gas-phase reaction LaCp2H → LaCp2 + H
functional: PBE0-D3(BJ)
initial-state La-H bond length for the ligand that is lost: 2.107 Å
overall Wiberg-Mayer bond order between the leaving ligand and the rest of the complex: 0.85
relaxed force constant of the breaking bond: 92 N/m
Q_Bader(L), L = leaving ligand, reactant geometry: -0.61 e
electronic dissociation energy to frozen fragments: 285 kJ mol⁻¹